- Fe2O(PO4) (C2/c): r2SCAN+U (remark: without LO-TO splitting) highest-frequency Γ mode without LO–TO splitting 1081 cm-1